Calculated properties

1. lithium triniobate (P2₁/c): r2SCAN shifted to the HSE06 gap refractive index at 589 nm (at 35° from a) 2.23, refractive index at 589 nm (along b) 2.33, refractive index at 589 nm (at 18° from c) 2.34
2. CsCdTiCl6 (C2): r2SCAN+U+rVV10 shifted to the HSE06 gap refractive index at 589 nm (at 26° from c) 1.72, refractive index at 589 nm (at 33° from b) 1.74, refractive index at 589 nm (at 41° from a) 1.74
3. Sr₂SnBiAs (P2₁/m): r2SCAN+rVV10 shifted to the HSE06 gap refractive index at 589 nm (at 33° from a) 3.58, refractive index at 589 nm (along b) 4.77, refractive index at 589 nm (at 17° from c) 4.68
4. Bi₂ZnSnO₆ (P2₁/c): r2SCAN shifted to the HSE06 gap refractive index at 589 nm (along b) 2.42, refractive index at 589 nm (at 14° from c) 2.45, refractive index at 589 nm (at 21° from a) 2.47
5. C7H18Br2N4OPdS (P-1): r2SCAN+rVV10 shifted to the HSE06 gap refractive index at 589 nm (at 42° from b) 1.67, refractive index at 589 nm (at 38° from a) 1.90, refractive index at 589 nm (at 38° from c) 1.94
6. difluorobenzene (P2₁/c): r2SCAN+rVV10 shifted to the HSE06 gap refractive index at 589 nm (at 15° from c) 1.52, refractive index at 589 nm (along b) 1.83, refractive index at 589 nm (at 26° from a) 1.86
7. KTlSc2S4 (P-6m2): r2SCAN shifted to the HSE06 gap refractive index at 589 nm (across c) 2.66, refractive index at 589 nm (along c) 2.64
8. Li₃PaV₂Te₆ (C2/m): r2SCAN+rVV10 shifted to the HSE06 gap refractive index at 589 nm (perpendicular to the ab plane) 3.17, refractive index at 589 nm (along b) 3.85, refractive index at 589 nm (along a) 3.85
9. NaLi₃CoTeO₆ (C2): r2SCAN+U shifted to the HSE06 gap refractive index at 589 nm (perpendicular to the ab plane) 1.79, refractive index at 589 nm (along b) 1.84, refractive index at 589 nm (along a) 1.85
10. SrCaSn (P4/nmm): r2SCAN shifted to the HSE06 gap refractive index at 589 nm (across c) 3.53, refractive index at 589 nm (along c) 4.74
11. Rb₃Bi₅Cu₂S₁₀ (Pnnm): r2SCAN+rVV10 shifted to the HSE06 gap refractive index at 589 nm (along a) 3.08, refractive index at 589 nm (along b) 3.26, refractive index at 589 nm (along c) 3.35
12. SrSn₅Te₆ (C2/m): r2SCAN+rVV10 shifted to the HSE06 gap refractive index at 589 nm (at 35° from c) 3.84, refractive index at 589 nm (at 55° from a) 5.21, refractive index at 589 nm (along b) 5.45